* β-Ga2O3 in C2/m, Be on Ga's site, on the Ga site with 4 O neighbours at a mean 1.84 Å, net spin 2 μB at charge +1 and 1 μB at charge 0: HISS + one-dimensional multiphonon theory with HSE06 coupling (remark: the same atoms are lower as another defect; the host also self-traps holes; such values missed their lab check badly, and real capture can be far faster) direct multiphonon capture cross-section at 300 K (hole capture at charge 0) 9.7e-16 cm²
* wurtzite zinc oxide, Cu_Zn–v_Zn center, spin magnetic moments of 3 and 2 μB in charge states 0 and -1, respectively: HSE06 + one-dimensional multiphonon theory (remark: a lower electronic state was found; the carrier changes its orbital on the way; from an extrapolated curve; near or past the s-wave limit, so it only shows fast capture; such values missed their lab check badly, and real capture can be far faster) direct multiphonon capture cross-section at 300 K (hole capture at charge -1) 7e-13 cm², direct multiphonon capture cross-section at 150 K (hole capture at charge -1) 1.3e-12 cm², direct multiphonon capture cross-section at 450 K (hole capture at charge -1) 4.6e-13 cm², direct multiphonon capture coefficient at 300 K (hole capture at charge -1) 6.3e-06 cm³/s, activation energy of the capture cross-section near 300 K (hole capture at charge -1) -0.03 eV
* 4H-silicon carbide, B_C–Mg_Si center, C_h plus Si_h, net spin 0 μB at charge +3, 1 μB at charge +2, metastable at charge +2: HISS + one-dimensional multiphonon theory with HSE06 coupling (remark: it has rearranged away from the named sites; the same atoms are lower as another defect; one charge is never the lowest (negative U); the repulsion is overstated; such values missed their lab check badly, and real capture can be far faster) direct multiphonon capture cross-section at 300 K (hole capture at charge +2) 3.3e-23 cm²
* rutile tin dioxide, Ag_Sn center, spin magnetic moments of 0 and 1 μB in charge states +1 and 0, respectively: DD-r²SCAN + one-dimensional multiphonon theory with HSE06 coupling (remark: a lower electronic state was found; other routes probably dominate; such values missed their lab check badly, and real capture can be far faster) direct multiphonon capture cross-section at 300 K (hole capture at charge 0) 2.6e-19 cm²
* w-aluminum nitride, Sc_Al–H_i center, total magnetic moment 0 μB for q = +1 and 1 μB for q = 0, metastable configuration at q = +1: r²SCAN + one-dimensional multiphonon theory with HSE06 coupling (remark: one charge is never the lowest (negative U); one vibration describes it poorly; depends on where the coupling is taken; such values missed their lab check badly, and real capture can be far faster) direct multiphonon capture cross-section at 300 K (hole capture at charge 0) 3.2e-15 cm²
* C in Fd-3m, Zr on C's site, net spin 0 μB at charge 0 and 1 μB at charge -1: r²SCAN + one-dimensional multiphonon theory with HSE06 coupling (remark: such values missed their lab check badly, and real capture can be far faster) direct multiphonon capture cross-section at 300 K (electron capture at charge 0) 5.7e-17 cm²
* m-hafnium oxide, C_O–Sn_Hf center, O site with 4 Hf ligands, mean bond length 2.20 Å, net spin moment 1 μB when the charge is -1 and 0 μB when it is -2: HISS + one-dimensional multiphonon theory with HSE06 coupling (remark: one charge is never the lowest (negative U); such values missed their lab check badly, and real capture can be far faster) direct multiphonon capture cross-section at 300 K (electron capture at charge -1) 1.8e-24 cm²
* cubic indium oxide, H_i–O_i center, total magnetic moment 1 μB for q = +2 and 0 μB for q = +1, metastable configuration at q = +1: r²SCAN + one-dimensional multiphonon theory with HSE06 coupling (remark: the pair isn't bound at some charges; from an extrapolated curve; other routes probably dominate; such values missed their lab check badly, and real capture can be far faster) direct multiphonon capture cross-section at 300 K (electron capture at charge +2) 1.5e-15 cm²
* diamond cubic Si in Fd-3m, Al on Si's site next to Pt on Si's site, net spin 0 μB at charge +1 and 1 μB at charge 0: r²SCAN + one-dimensional multiphonon theory with HSE06 coupling (remark: such values missed their lab check badly, and real capture can be far faster) direct multiphonon capture cross-section at 300 K (hole capture at charge 0) 1.7e-14 cm²
* ordered Hf0.5Zr0.5O2 in Pc, F_O–H_i center, O site, CN = 1 Hf + 2 Zr, ⟨d⟩ = 2.11 Å, M = 1 μB (q = +1) and 0 μB (q = 0), metastable geometry for q = +1: HSE06 + one-dimensional multiphonon theory (remark: one charge is never the lowest (negative U); other routes probably dominate; depends on where the coupling is taken; such values missed their lab check badly, and real capture can be far faster) direct multiphonon capture cross-section at 300 K (electron capture at charge +1) 3.8e-19 cm², direct multiphonon capture cross-section at 150 K (electron capture at charge +1) 4.6e-20 cm², direct multiphonon capture cross-section at 450 K (electron capture at charge +1) 3e-18 cm², direct multiphonon capture coefficient at 300 K (electron capture at charge +1) 3.3e-12 cm³/s, activation energy of the capture cross-section near 300 K (electron capture at charge +1) 0.12 eV
* beta-Si3N4 in P63/m, C on Si's site next to Hf on Si's site, net spin 1 μB at charge -1 and 0 μB at charge -2: HSE06 + one-dimensional multiphonon theory (remark: it has rearranged away from the named sites; the carrier changes its orbital on the way; one vibration describes it poorly; such values missed their lab check badly, and real capture can be far faster) direct multiphonon capture cross-section at 300 K (electron capture at charge -1) 1.1e-16 cm², direct multiphonon capture cross-section at 150 K (electron capture at charge -1) 1.5e-17 cm², direct multiphonon capture cross-section at 450 K (electron capture at charge -1) 2.7e-16 cm², direct multiphonon capture coefficient at 300 K (electron capture at charge -1) 1.5e-09 cm³/s, activation energy of the capture cross-section near 300 K (electron capture at charge -1) 0.07 eV
* alpha-quartz SiO2 in P3221, Ge on Si's site next to a vacancy of O, net spin 1 μB at charge +1 and 0 μB at charge 0, in a metastable form at charge 0: HSE06 + one-dimensional multiphonon theory (remark: one charge is never the lowest (negative U); other routes probably dominate; such values missed their lab check badly, and real capture can be far faster) direct multiphonon capture cross-section at 300 K (electron capture at charge +1) 5.4e-23 cm², direct multiphonon capture cross-section at 150 K (electron capture at charge +1) 3.5e-24 cm², direct multiphonon capture cross-section at 450 K (electron capture at charge +1) 9.9e-22 cm², direct multiphonon capture coefficient at 300 K (electron capture at charge +1) 9e-16 cm³/s, activation energy of the capture cross-section near 300 K (electron capture at charge +1) 0.16 eV
* cubic zinc selenide, Ge_Zn center, spin magnetic moments of 1 and 0 μB in charge states +1 and 0, respectively: HISS + one-dimensional multiphonon theory with HSE06 coupling (remark: from an extrapolated curve; other routes probably dominate; such values missed their lab check badly, and real capture can be far faster) direct multiphonon capture cross-section at 300 K (electron capture at charge +1) 1.7e-17 cm²
* C-type yttrium oxide, Ni_Y center, Y site surrounded by 6 O atoms averaging 2.28 Å away, m_tot(q = -1) = 2 μB, m_tot(q = -2) = 1 μB, q = -2 not in its ground-state configuration: DD-r²SCAN + one-dimensional multiphonon theory with HSE06 coupling (remark: a real capture probably passes through an excited state; one vibration describes it poorly; other routes probably dominate; such values missed their lab check badly, and real capture can be far faster) direct multiphonon capture cross-section at 300 K (electron capture at charge -1) 1.6e-23 cm²
* α-tin monoxide in P4/nmm, v_O center, spin magnetic moments of 0 and 1 μB in charge states +2 and +1, respectively: DD-r²SCAN + one-dimensional multiphonon theory with HSE06 coupling (remark: one charge is never the lowest (negative U); from an extrapolated curve; near or past the s-wave limit, so it only shows fast capture; such values missed their lab check badly, and real capture can be far faster) direct multiphonon capture cross-section at 300 K (electron capture at charge +2) 1.3e-12 cm²
* magnesium oxide in Fm-3m, Au_Mg center, spin magnetic moments of 1 and 2 μB in charge states +2 and +1, respectively: HISS + one-dimensional multiphonon theory with HSE06 coupling (remark: the spin is unsure; a lower electronic state was found; from an extrapolated curve; other routes probably dominate; such values missed their lab check badly, and real capture can be far faster) direct multiphonon capture cross-section at 300 K (hole capture at charge +1) 4.1e-22 cm²